Computed values

SrCoNiP₂ (C2, no. 5) by MACE-MPA-0 (machine-learned potential) => shear modulus (Hill average) 32.55 GPa, Young's modulus (Hill average) 84.99 GPa, highest zone-centre vibration of the computed cell 325.3 cm⁻¹, energy relative to the I-4m2 order -7.081 meV/atom, Poisson's ratio (Hill average) 0.306, longitudinal speed of sound in a polycrystal 4.721 km/s
HfTiZr₂Pt₂Si₆ (Cm, no. 8) by r²SCAN => density of states within about 0.4 eV of the Fermi level 0.487 states/eV per atom
K₂HfHF₅ (Amm2, no. 38), at 8 GPa by r²SCAN => median energy of the optical transitions 12.99 eV
SrPbZnSb2 (Cmc21) by r²SCAN => density of states within about 0.2 eV of the Fermi level 0.051 states/eV per atom
B19 VPt (Pmma), +3.6% uniaxial strain along [100] by r²SCAN (remark: doubtful: the average over energy may be far from the value at the Fermi level itself, and can even change the other way) => density of states within about 0.2 eV of the Fermi level 1.001 states/eV per atom
C₁₆H₈F₄I₂N₂O₂ (P1̄, no. 2) by HSE06+D3 => longest distance from F to its first shell of neighbours 1.344 Å
MgTiN₂ (I4̄2d, no. 122) by MACE-MPA-0 (machine-learned potential) => energy of formation -1.29 eV per atom
NbGaF₃ (Pm3̄m, no. 221) by SCAN => density of states within about 0.2 eV of the Fermi level 1.286 states/eV per atom
CdHgS₂ (Pna2₁, no. 33), +1.5% biaxial strain in the (001) plane, other dimensions held by PBEsol => energy relative to the unstrained cell 4.653 meV/atom, mean in-plane stress, positive in tension 1.928 GPa
Zn₂SnSiAs₄ (I4̄, no. 82) by r²SCAN => volume 23.3 Å³ per atom
PbHgSe₂ (Pnma, no. 62) by PET-OMAD-S (machine-learned potential) (remark: without LO-TO splitting) => top optical phonon 193 cm⁻¹
LiAlC (P63/mmc) by HSE06@PBE => calculated smallest direct gap 3.074 eV